crystal  space group  system  theory  remark  electron affinity [eV]
trigonal I2 Pb1  P3m1, trigonal  nanosheet, 1L nanosheet  LDA  -  4.2
monoclinic Cd1 Ge1 O3(001) slab  C2/c, monoclinic  10.5 Å thick  PBEsol+D3(BJ)  -  5.2
monoclinic Cr1 I1 Se1  P21/m, monoclinic  nanosheet, 2 layers thick  LDA  -  4.7
trigonal Cd3 Mg1 Se1 Te3(11-20) slab  P3m1, trigonal  11.3 Å thick  r2SCAN  -  3.8
hexagonal Cl2 Ni1  P63mc, hexagonal  nanosheet, 2 layers thick  TASK  -  5.0
trigonal Al1 N2 Ta1(11-20) slab  P3m1, trigonal  4.7 Å thick  HSE06  doubtful  2.8
orthorhombic S3 Sr1(100) slab  Aea2, orthorhombic  13.5 Å thick  optB88-vdW  -  3.8
Cd2HgO3  R-3m  (11-20) surface, 6.8 Å film  HSE06  -  4.0
monoclinic Co3 In2 O8(110) slab  C2/m, monoclinic  4.9 Å thick  HSE06  doubtful  5.6
monoclinic Ac1 H1 O2(010) slab  P21/m, monoclinic  12.2 Å thick  HSEsol  -  1.0
Sn3Ge2S2Se8  Cm  sheet, 2 layers  r2SCAN+rVV10  doubtful  5.6
cubic Cs2 I6 Th1(111) slab  Fm-3m, cubic  6.9 Å thick  PBEsol  -  2.7